Calculated properties

With r2SCAN, we obtain for hydrogen in the core of the Σ = 19 (116)[1-10] symmetric tilt CSL boundary in bcc molybdenum (areal solute density 1.63 atoms/nm²) (remark: this method missed its lab check) a ΔE_seg of the lowest-energy segregation site vs. the most stable bulk Mo site (negative = favourable) of -0.98 eV.